DFT results

## 2H-MoTe₂
r2SCAN+rVV10 results
vibrational free energy at 50 K: 29 meV atom⁻¹
vibrational free energy at 100 K: 25 meV atom⁻¹
vibrational free energy at 200 K: 4 meV atom⁻¹
vibrational free energy at 298 K: -27 meV atom⁻¹
vibrational free energy at 600 K: -166 meV atom⁻¹
vibrational free energy at 1000 K: -410 meV atom⁻¹